DFT results

compound; system; functional; remark; result
diamond (carbon); (Al_C–N_C) defect complex, charge -2, atom: Al with 1 N at 1.68 Å and 3 C at 1.78 to 1.87 Å, part of the defect; PBEsol ΔSCF on r2SCAN geometries; "such values missed their lab check, which had only other elements; one k-point can split like atoms by about 0.3 eV"; Al 2p BE shift referenced to the aluminum-on-carbon defect with charge -1 -0.46 eV
W(110) with half a monolayer of O adsorbed at three-fold hollows in a (2×1) pattern; "O atom (in ClMoO2; bonded to Mo, and to 3 W of the surface) of reacted MoO2Cl2 (split into ClMoO2 (on W) and Cl (on W)), surface coverage 0.88 nm⁻²"; PBEsol ΔSCF on r2SCAN+rVV10 geometries; "not checked against measurements; other products may be lower"; ΔBE(O 1s) vs. O bonded to Mo in MoO2Cl2(g) (adsorbate-free surface work function Φ added) -2.30 eV
CCHCHCHCCHCHC(a) → CCHCHCCCHCHC(a) + H(a) on the Pt(111) facet; -; r2SCAN+rVV10//rev-vdW-DF2; the same calculation in rev-vdW-DF2 missed its lab check; intrinsic activation energy of the surface step, from the adsorbed reactant 0.85 eV
single W adatom on the Cu(111) surface alloy with 25 at.% Pb in the outermost layer; -; r2SCAN+rVV10; "functionals disagree on its spin; the added element's arrangement is assumed"; "nearest-neighbour distance to Cu at the saddle point for the most facile hop 2.35 Å; transition-state height above the clean surface's topmost atom, for the lowest-barrier hop 1.02 Å; q_Bader at the saddle point of the easiest hop 0.25 e; size of the adatom's Hirshfeld spin moment at the activated state of the easiest hop 3.10 μ_B"